DFT results

According to r2SCAN molecular dynamics, the recoil ejection of O from the surface of clean Al(111) surface after addition of 21.8 O/nm² (topmost O, bonded to 3 Al atoms of the slab, initial velocity along the outward normal, 0.83 nm² supercell, T = 0 K) (remark: this method missed its lab check on differences between elements' cohesive energies) has a threshold recoil energy of 11.8 eV and a ratio of the threshold recoil energy to the frozen-atom removal energy of 1.23.
According to r2SCAN molecular dynamics, the recoil ejection of GeCl from the surface of dimerized Ge(100) (2×1) with a single Cl chemisorbed on every dimer atom (group recoil of GeCl at polar 25° from the outward normal, random open azimuth, Ge of the group 2.03 Å below the topmost atom with 3 bonds to surface Ge atoms, 1.28 nm² slab cell, 0 K) (remark: this method missed its lab check on differences between elements' cohesive energies; the threshold for a recoil of one of its atoms alone could be quite different) has a threshold recoil energy (at which the Ge leaves as GeCl2) of 6.06 eV.